Computed values

| Formula | Case | Theory | Remark | Principal ¹³⁹La hyperfine value (smallest in size) [MHz] | Principal ¹³⁹La hyperfine value (middle in size) [MHz] | Principal ¹³⁹La hyperfine value (largest in size) [MHz] |
|---|---|---|---|---|---|---|
| hexagonal lanthanum(III) oxide | pair made of an aluminum-on-lanthanum substitution and an yttrium-on-lanthanum substitution, charge -1, spin 1/2, about Cs symmetry, nucleus: La with 7 O at 2.37 to 2.82 Å, 5.21 Å from the atom with the most spin | HSE06 hybrid DFT | the isotropic part lacks core polarization | -1.91 | -12.2 | -13.9 |